Simulation summary

A Ga dopant on a Si site (3-fold site) in dibarium silicide (Ba2Si) [P31m] (1 out of 9) was studied in hybrid DFT (HSE06), where its ΔE_sub equals 0.58 eV.